[r²SCAN] C3 In3 Mo2 Sc4 (No. 15): Sc 3d PDOS at E_F (states/eV/Sc atom) = 0.37, Mo 4d PDOS at E_F (states/eV/Mo atom) = 0.65, In 5s PDOS at E_F (states/eV/In atom) = 0.054, In 5p PDOS at E_F (states/eV/In atom) = 0.21, C 2p PDOS at E_F (states/eV/C atom) = 0.10